Calculated properties

Task: estimate the PBEsol on HSE06 geometries result for the (V_Al + Sc_Al) complex in wurtzite aluminium nitride in P63mc (charge 0, spin 3/2, about Cs symmetry, nucleus: Al with 4 N at 1.87 to 1.89 Å, 1.87 Å from the atom with the most spin, mean of 2 alike, the higher in isotropic coupling's size of 2 such) (remark: the isotropic part lacks core polarization).
Answer: ²⁷Al isotropic hyperfine coupling constant -7.72 MHz and axial part b of the aluminum-27 hyperfine interaction (A∥ = A_iso + 2b) 0.34 MHz

Task: estimate the HSE06 hybrid DFT result for the Na_Al defect in alpha-aluminum(III) oxide in R-3c (charge 0, spin 1, about C1 symmetry, nucleus: Al with 6 O at 1.81 to 2.02 Å, 1.88 Å from the atom with the most spin, mean of 2 alike) (remark: the isotropic part lacks core polarization).
Answer: ²⁷Al isotropic hyperfine coupling constant -13.4 MHz and axial part b of the aluminum-27 hyperfine interaction (A∥ = A_iso + 2b) 0.49 MHz